DFT results

KTlS3 (space group Cc), P substituting for S (next to 2 S), 1 in 24 by TASK -> M_tot per cell 1 Bohr magnetons, maximum site-projected spin moment 0.249 Bohr magnetons
MnBi2Te4 (space group No. 2), neutral bismuth-on-tellurium antisite defect (Bi_Te) (site 3 of 4), 28-atom simulation cell by r2SCAN+rVV10 (remark: not the ground state) -> M_tot per cell 19 Bohr magnetons, maximum site-projected spin moment 4.543 Bohr magnetons